Ta2IrCo5 (Amm2), biaxial ε∥ = -1.2%, (010) plane / GGA-PBEsol / longest distance from Ta to its first shell of neighbours 2.656 Å / strain normal to the (010) plane 1.000 %
Sc3TaO7 (C222_1), biaxial ε∥ = +2%, (001) plane / GGA-PBE / longest distance from Ta to its first shell of neighbours 2.072 Å / strain normal to the (001) plane -1.283 %
TiTaNbN3 (Pmm2), uniaxial strain ∥ [001]: +1% / GGA-PBEsol / longest distance from Ta to its first shell of neighbours 2.197 Å / mean transverse strain -0.215 %
TaSiCSn (Pmm2), at 5 GPa / GGA-PBE / longest distance from Ta to its first shell of neighbours 3.029 Å / change in volume -3.885 %
V2HfTa2C5 (Immm) / r²SCAN / longest distance from Ta to its first shell of neighbours 2.269 Å
YLuTa2O8 (P2), +2.4% biaxial strain in the (010) plane / r²SCAN / longest distance from Ta to its first shell of neighbours 2.240 Å / strain normal to the (010) plane -2.466 %
TaNbNi2Al4 (Cm), under 7.5 GPa pressure / GGA-PBEsol / longest distance from Ta to its first shell of neighbours 2.758 Å / change in volume -4.381 %
Ta3Mo5 (Pmmm), biaxial ε∥ = -1.5%, (010) plane / r²SCAN / longest distance from Ta to its first shell of neighbours 3.250 Å / strain normal to the (010) plane 1.510 %
Ta3Ir2Co6Al (Cm), under 6 GPa pressure / GGA-PBEsol / longest distance from Ta to its first shell of neighbours 3.149 Å / change in volume -2.112 %
TaNbSe3 (P2_1/m), uniaxial strain ∥ [010]: +3% / GGA-PBE / longest distance from Ta to its first shell of neighbours 2.737 Å / mean transverse strain -0.708 %
Ti4Ta3VC8 (C2/m), uniaxial strain ∥ [001]: +1.2% / r²SCAN / longest distance from Ta to its first shell of neighbours 2.210 Å / mean transverse strain -0.246 %
Ta3Mo2C5 (Immm), biaxial ε∥ = +2%, (100) plane / GGA-PBE / longest distance from Ta to its first shell of neighbours 2.263 Å / strain normal to the (100) plane -1.198 %